DFT results

[GGA-PBEsol] interstitial B at the coincidence interface of Si-terminated CoSi2(111) with bcc Ta(110), one solute atom per 1.22 nm², matched at 5:8 surface cells, rotated by 24.7°, Ta strained by 0.5% and -1.5% (remark: not checked against measurements; an idealized interface, with no sites tried inside the Ta; it's nearly two separate defects in one place): segregation energy from its most stable form, which pushes one Co off its site into an interstice, in bulk CoSi2 (negative if bound) (most stable site) = -0.83 eV